DFT results

Compound & Space group & Functional & N(E) within ~0.4 eV of E$_{F}$ [states/eV per atom] \\
\hline
TiMoSe2Te2 & P3m1 & r²SCAN+rVV10 & 0.315 \\